DFT results

Within r2SCAN+rVV10, a surface Al atom (bonded to 4 O and F, and to F of the adsorbate; 1.8 Å below the adsorbate-free surface's top heavy atom) beside intact adsorbed NF3 on a-Al2O3 (7.2 F/nm²) (at a coverage of 0.90/nm²) (remark: one small patch, and a learned potential made the glass; the surface is metastable, as it has a lower form; partly dissociated, with a bond stretched by over 18%; at best metastable, as a reacted form is lower) is found to have a min. Al-O bond distance of 1.83 Å, a longest Al–O bond length of 2.05 Å, an Al–F bond length of 1.83 Å and an Al–F(ads) bond length of 1.93 Å.